Calculated properties

## C-site P complexed with H in the vicinity of the interface between SiO2 and basal-plane 4H-SiC, 3.8 Å from the SiO2/4H-SiC(0001) Si-face interface (interface 1), on the 4H-SiC side
HSE results
remark: one site in one model; shallow levels aren't counted; the passivant doesn't stay bonded at the defect
stable charge with the Fermi level at the VBM of 4H-SiC: 2 e
stable charge with the Fermi level at the CBM of 4H-SiC: 0.00 e